With PBEsol, we obtain for Ag2In2Te3Se (space group Pc) an E_mix (ref. AgInSe2 and AgInTe2, both Pna21) of 3.562 meV/atom.